compound  symmetry  case  functional  remark  substitutional energy [eV]
Sr2Ca6Ir  Fm-3m  palladium-for-iridium substitution, 1 out of 4  optB88-vdW  doubtful: it includes the strain energy of another functional's geometry  -0.35
Ti3Cu2Al  P4/mmm  silver-for-copper substitution, 1 out of 8  DFT-r2SCAN  -  0.53
kesterite Cu2ZnSnSe4  -  lutetium-for-tin substitution, 1 out of 4  r²SCAN+SOC  doubtful: it includes the strain energy of another functional's geometry  -2.80
2H delafossite CuAlO2  -  indium-for-aluminum substitution, 1 out of 18  DFT-r2SCAN  -  5.02